- Ta4NiCo [I422], +1.5% uniaxial strain along [001]: PBEsol volume per atom 15.2 Å³/atom
- BaSr2CaSe2S2 [P2/m]: PET-OMat-S (machine-learned potential) volume per atom 30.1 Å³/atom
- ordered Sr0.5Ca0.5YAu2Zn2 [#12]: HSE06 volume per atom 22.7 Å³/atom
- BaAuSi2Ge [#107]: LDA volume per atom 20.4 Å³/atom
- Zr4N [#221]: PET-OMAD-S (machine-learned potential) volume per atom 18.4 Å³/atom
- ordered Cs0.5Li0.5AuF4 [#44]: r2SCAN volume per atom 17.7 Å³/atom
- MnPd2O6 [#162]: rVV10 volume per atom 11.4 Å³/atom
- Cu2Pb3Se2Te3 [R3m]: r2SCAN volume per atom 26.5 Å³/atom